## Sc5AgS8 (F-43m)
PBEsol results
lowest optical phonon at the zone centre (negative if imaginary): 81.24 cm⁻¹
birefringence (extraordinary less ordinary index): 0.000

## Ge2GaSbSe5 (R3m)
rVV10 results
lowest optical phonon at the zone centre (negative if imaginary): -30.14 cm⁻¹